When the aqueous cleavage of the Hf-N bond of Hf(NH2)3-NHHf(NH2)3 (a cluster model of a nitrogen-rich nitride of Hf) by HF (1 M etchant, 3 more waters treated explicitly, bond from the metal to the incoming group forms first) is calculated with ωB97M-V/SMD//B3LYP-D4 (remark: this method missed its lab check; the metal has fewer neighbors than in many solids, so may react far more easily than its film; the metal may hold too few waters; ωB97M-V's barriers on metals are below measured ones; forms with a further bridge, which can be much lower, were left out), the ΔG‡(25 °C, largest rise from reactants or any earlier minimum, incl. off-path) is 48.2 kJ mol⁻¹ and the log₁₀(k_TST/s⁻¹) per bond (25 °C, [etchant] = 1 M) is 4.3.